{"formula": "zinc-blende ZnS", "sg": "#216", "case": "vacancy–H defect pair (V_Zn–H_i), charge -1, atom: S with 1 H at 1.36 Å and 3 Zn at 2.38 to 2.39 Å, 1.4 Å from the defect", "xc": "r2SCAN meta-GGA", "remark": "leaves out electrons in basins with no nucleus", "Bader charge of S (ground state) [e]": -0.49, "change in the Bader charge of S (from the perfect crystal) [e]": 0.45}